DFT results

- rhombohedral Cs2KAu3As2 (cesium potassium gold arsenide) [R-3m, no. 166]: r²SCAN+rVV10 hole effective mass m_h* in the (001) plane 1.2 m₀, m*_h,∥c 0.67 m₀
- brownmillerite-type GaMnSr2O5: r²SCAN+U m*_h,a 1.6 m₀, m*_h,∥c 3.4 m₀, effective mass of holes in the b direction 3.6 m₀
- monoclinic Cs2BiInBr6 (cesium bismuth indium bromide) [P21/c, no. 14]: r²SCAN+rVV10 effective mass of holes along c* 0.15 m₀, m*_h,a 0.20 m₀, effective mass of holes in the b direction 0.20 m₀
- trigonal NaLiHfF6 (sodium lithium hafnium fluoride) [P-31c, no. 163]: r2SCAN hole effective mass m_h* in the (001) plane 26 m₀, m*_h,∥c 6.1 m₀
- trigonal Cs3KTe2O6 [P-3m1, no. 164]: r²SCAN+rVV10 hole effective mass m_h* in the (001) plane 19 m₀, m*_h,∥c 2.5 m₀
- orthorhombic Li4Sr3P4 (lithium strontium phosphide) [Immm, no. 71]: r2SCAN effective mass of holes in the b direction 0.29 m₀, m*_h,a 0.35 m₀, m*_h,∥c 2.1 m₀
- triclinic Mn3Cr3Ti2O16 (manganese chromium titanium oxide) [P1, no. 1]: r²SCAN+U hole eff. mass (19° from [1−10]) 3.6 m₀, hole eff. mass (8° from [011]) 10 m₀, hole eff. mass (21° from [11−1]) 16 m₀
- orthorhombic CaLaCuSe3 (calcium lanthanum copper selenide) [Cmcm, no. 63]: r²SCAN+rVV10 m*_h,a 1.6 m₀, effective mass of holes in the b direction 1.6 m₀, m*_h,∥c 1.6 m₀
- hexagonal cesium dithionate [P63mc, no. 186]: r2SCAN hole effective mass m_h* in the (001) plane 8.6 m₀, m*_h,∥c 1.5 m₀
- La2USe5 [Pnma]: r²SCAN+rVV10 effective mass of holes in the b direction 0.85 m₀, m*_h,∥c 4.1 m₀
- orthorhombic CsSmCdTe3 (cesium samarium cadmium telluride) [Cmcm, no. 63]: r²SCAN+rVV10 m*_h,a 0.21 m₀, m*_h,∥c 1.3 m₀, effective mass of holes in the b direction 2.0 m₀
- monoclinic SrB2Br8 [C2/c, no. 15]: r²SCAN+rVV10 effective mass of holes in the b direction 5.4 m₀, valence-band hole effective mass at an angle of 11° to a 25 m₀
- trigonal CsLiIrF6 (cesium lithium iridium fluoride) [P312, no. 149]: r2SCAN hole effective mass m_h* in the (001) plane 41 m₀, m*_h,∥c 39 m₀
- TlTaSBr4 [C2]: r²SCAN+rVV10 effective mass of holes in the b direction 1.4 m₀, valence-band hole effective mass at an angle of 13° to a 2.0 m₀, m_h* (13° from c*) 3.8 m₀
- Li4ZnCl6 [Cc]: r2SCAN effective mass of holes in the b direction 3.3 m₀, hole eff. mass (6° from [10−1]) 3.6 m₀, hole eff. mass (9° from [101]) 5.6 m₀
- triclinic C16H16Cl2N4 [P-1, no. 2]: r²SCAN+rVV10 valence-band hole effective mass at an angle of 17° to a 20 m₀, hole eff. mass (7° from [11−1]) 31 m₀